We ran N12 on a neutral Al-on-Ru antisite (next to 6 Al and 2 Ti) in TiRu6Al5 (I4/mmm) (24-atom cell) (remark: doubtful) and found that its D(E) averaged from about 0.4 eV below to about 0.4 eV above E_F is 0.529 states/eV per atom.

When a neutral Nb interstitial in Ca6NbO8 (#139) (30-atom simulation cell) is calculated with DFT (r2SCAN), the D(E) averaged from about 0.4 eV below to about 0.4 eV above E_F is 0.338 states/eV per atom.

When Ga incorporated on the Sn sublattice in ZrPt6Sn (#123) (1 of 4 replaced) is calculated with DFT (r2SCAN), the D(E) averaged from about 0.4 eV below to about 0.4 eV above E_F is 0.344 states/eV per atom.

When Zn incorporated on the Cu sublattice in Ba2RhCu2 (#166) (1 of 14 replaced) is calculated with DFT (r2SCAN), the D(E) averaged from about 0.4 eV below to about 0.4 eV above E_F is 0.790 states/eV per atom.

When substitutional Nb in alpha-tin (3.12% Nb substitution) is calculated with DFT (r2SCAN), the D(E) averaged from about 0.4 eV below to about 0.4 eV above E_F is 0.227 states/eV per atom.

We ran v2-sregTM on Sb substituting for Si in TiTa2Si2 (P4/mbm) (1 in 12) and found that its D(E) averaged from about 0.4 eV below to about 0.4 eV above E_F is 0.433 states/eV per atom.

When Pt6Ni5Si (Cmmm) is calculated with DFT-PBEsol, the D(E) averaged from about 0.4 eV below to about 0.4 eV above E_F is 1.317 states/eV per atom, the spin polarization around the Fermi energy is -32.00 %, the Hill-averaged shear modulus G_H is 89.43 GPa, the Young's modulus (Voigt–Reuss–Hill average) is 239.7 GPa, the highest spin magnetic moment among all atomic sites is 0.666 μB and the ν_VRH is 0.340.

When FeCo3 (#129) is calculated with DFT-PBEsol, the D(E) averaged from about 0.4 eV below to about 0.4 eV above E_F is 1.071 states/eV per atom, the spin polarization around the Fermi energy is -66.48 % and the highest spin magnetic moment among all atomic sites is 2.682 μB.

When Ti incorporated on the Cr sublattice in CrFe2Al (#123) (1 of 8 replaced) is calculated with DFT-PBEsol, the D(E) averaged from about 0.4 eV below to about 0.4 eV above E_F is 0.998 states/eV per atom, the spin polarization around the Fermi energy is 1.24 %, the total spin magnetic moment of the cell is 0.488 μB and the highest spin magnetic moment among all atomic sites is 0.348 μB.

We ran DFT-PBEsol on Pd substituting for Cu (site 3 of 3) in Y4CoCu3 (Pmm2) (1 in 12) and found that its D(E) averaged from about 0.4 eV below to about 0.4 eV above E_F is 0.817 states/eV per atom.

We ran MS-PBEl on Pd5Ag4Zn (#123) and found that its D(E) averaged from about 0.4 eV below to about 0.4 eV above E_F is 0.508 states/eV per atom.

When a neutral In vacancy (next to 4 Sb) in In3Ga3PSb5 (Pmm2) (24-atom cell) is calculated with r²SCAN+SOC, the D(E) averaged from about 0.4 eV below to about 0.4 eV above E_F is 0.323 states/eV per atom.